Hf2TaSi2 (P4/mbm, no. 127) was studied in DFT (r2SCAN), where its density equals 11.54 g/cm³, its energy above competing phases equals -27 meV/atom, its cohesive energy equals 6.84 eV/atom and its states at Fermi level equals 0.31 per eV per atom. Within DFT (r2SCAN), BaY2ZnO5 (Pnma) is found to have a density of 6.14 g/cm³, an energy above competing phases of 1 meV/atom and a cohesive energy of 6.05 eV/atom.